Computed values

At the AM05 level, Sr4SiGeO8 [Cmmm] shows an energy of mixing from Sr2SiO4 and Sr2GeO4 in the I4/mmm structure of -0.597 meV/atom.